Compound, Space group, Case, Method, Remark, Result
CN₃VW₃, P3m1, "neutral interstitial N (Nᵢ), calculated in a cell of 32 atoms", HSE06 hybrid DFT, -, density of electronic states g(E) within roughly 0.4 eV on either side of the Fermi level 0.234 states/eV per atom
As₅ScY₄(100) slab, I4/m, 9.0 Å slab, HSE06 hybrid DFT, doubtful: it includes the strain energy of another functional's geometry, surface formation energy 0.99 J/m^2
La₇Mg, Fm-3m, "neutral La vacancy (VLa) (next to 10 La and 2 Mg), 32-atom host supercell, Mg-rich regime", rMS-RPBEl, doubtful: it includes the strain energy of another functional's geometry, ΔEf 1.58 eV
MoReS₄, Pc, "2D form, 2-layer-thick film", optB88-vdW, -, work function 4.58 eV